Simulation summary

formula & space group & case & method & remark & WF [eV] \\
\hline
Al1 Au1 Ti1 (1 1 0) & I4mm & 8.3 Å film & v2-sregTM & - & 4.39 \\
Ag1 Cu4 Ni1 (11$\bar{2}$0) & P$\bar{3}$m1 & 7.8 Å film & PBEsol & - & 4.47 \\
Ag1 Ba5 Zn4 (1 1 0) & P4/mmm & 11.3 Å film & r2SCAN & - & 2.44 \\
Au2 La3 Si4 (1 1 0) & C2/m & 7.9 Å film & HSE06 & - & 3.17 \\
Cu2 Si2 Yb1 (1 0 0) & I4/mmm & 3.9 Å film & r2SCAN & - & 3.99 \\
Ge2 Hf1 Ni1 (1 0 0) & Pmn2$_1$ & 5.8 Å film & r2SCAN+rVV10 & - & 4.29 \\
Ga1 N1 Ti2 (10$\bar{1}$0) & P6$_3$/mmc & 12.9 Å film & PBEsol & - & 3.87 \\
Ag2 Pt3 & - & (0001) film, about 12 Å thick, with Cu for the outermost Pt & PBEsol & doubtful & 4.76 \\